DFT results

Q: What does r²SCAN give for BaAg2CrS4 (space group I-42m)?
A: The minimum Cr–S interatomic distance is 2.19 Å, the minimum Ag–S interatomic distance is 2.58 Å and the minimum Ba–S interatomic distance is 3.24 Å.

Q: What does r²SCAN give for FeGeOS (space group P212121)?
A: The minimum Ge–O interatomic distance is 1.85 Å, the minimum Fe–O interatomic distance is 1.98 Å and the minimum Ge–S interatomic distance is 2.32 Å.

Q: What does r²SCAN give for Cs2Cu2HfS4 (space group C2/m)?
A: The minimum Cu–S interatomic distance is 2.32 Å, the minimum Hf–S interatomic distance is 2.57 Å and the minimum Cs–S interatomic distance is 3.40 Å.

Q: What does r²SCAN+U give for Na3NiSc2O6 (space group C2/m)?
A: The minimum Ni–O interatomic distance is 1.93 Å, the minimum Sc–O interatomic distance is 2.09 Å and the minimum Na–O interatomic distance is 2.34 Å.

Task: estimate the r²SCAN+U result for Ni2(O3)(SO4) (space group Pmn21).
Answer: minimum S–O interatomic distance 1.45 Å, shortest O–O distance 1.46 Å and minimum Ni–O interatomic distance 1.97 Å

Q: What does r²SCAN+rVV10 give for C6H9ClN2O2 (space group C2/c)?
A: The minimum H–Cl interatomic distance is 1.99 Å.

Task: estimate the r²SCAN result for K3Yb(PO4)2 (space group C2/m).
Answer: minimum P–O interatomic distance 1.51 Å, minimum Yb–O interatomic distance 2.20 Å and minimum K–O interatomic distance 2.61 Å

Q: What does r²SCAN+rVV10 give for La3SnO (space group C2/m)?
A: The minimum La–O interatomic distance is 2.36 Å and the minimum La–Sn interatomic distance is 3.33 Å.

Task: estimate the r²SCAN result for MgPd2Cu2 (space group C2/m).
Answer: shortest Cu–Cu distance 2.51 Å, minimum Pd–Cu interatomic distance 2.62 Å and minimum Mg–Pd interatomic distance 2.65 Å

Task: estimate the r²SCAN+rVV10 result for La5AsS5 (space group C2/m).
Answer: minimum La–S interatomic distance 2.87 Å and minimum La–As interatomic distance 2.95 Å

Task: estimate the r²SCAN result for TlLa2SbO7 (space group Imma).
Answer: minimum Sb–O interatomic distance 1.99 Å, minimum Tl–O interatomic distance 2.20 Å and minimum La–O interatomic distance 2.32 Å

Q: What does r²SCAN give for Ni3InSnS2 (space group R-3m)?
A: The minimum Ni–S interatomic distance is 2.15 Å, the minimum Ni–Sn interatomic distance is 2.71 Å and the minimum Ni–In interatomic distance is 2.73 Å.